First-principles data

When a Ga atom (neighbours O at 1.87, 1.90, 1.93, 1.96 and 1.99 Å; nearest metal Ga at 2.90 Å; 4.67 Å from the defect) at an O vacancy holding one H (charge 0; as H on metal; the missing O was bonded to 3 Ga; nearest metals Ga at 1.7 Å, Ga at 1.9 Å, Ga at 2.5 Å, Ga at 3.3 Å and Ga at 3.3 Å) in Ga2O3 in the amorphous phase is calculated with r2SCAN meta-GGA (remark: not checked against measurements; a learned potential made the glass; this method's Ga and In couplings were 30 to 70% too small in two measured radicals; the isotropic part lacks core polarization; this form is never the stable one in HSE06), the ⁶⁹Ga isotropic hyperfine coupling constant is 103 MHz, the ⁶⁹Ga hyperfine tensor eigenvalue closest to zero is 100 MHz, the ⁶⁹Ga hyperfine coupling A_yy (intermediate-magnitude principal value) is 101 MHz and the ⁶⁹Ga hyperfine principal value (largest in magnitude) is 109 MHz.
When a Ga atom (neighbours O at 1.82, 1.87, 1.92 and 1.98 Å; nearest metal Ga at 2.84 Å; 1.67 Å from the defect) at an O vacancy (charge +1; the missing O was bonded to 3 Ga; nearest metals Ga at 1.7 Å, Ga at 1.7 Å, Ga at 1.9 Å, Ga at 3.2 Å and Zn at 3.3 Å) in amorphous GaZnO_x (Ga/Zn = 5/1) is calculated with r2SCAN meta-GGA (remark: not checked against measurements; a learned potential made the glass; this method's Ga and In couplings were 30 to 70% too small in two measured radicals; the isotropic part lacks core polarization; this form is never the stable one in HSE06), the ⁶⁹Ga isotropic hyperfine coupling constant is 602 MHz, the ⁶⁹Ga hyperfine tensor eigenvalue closest to zero is 575 MHz, the ⁶⁹Ga hyperfine coupling A_yy (intermediate-magnitude principal value) is 577 MHz and the ⁶⁹Ga hyperfine principal value (largest in magnitude) is 654 MHz.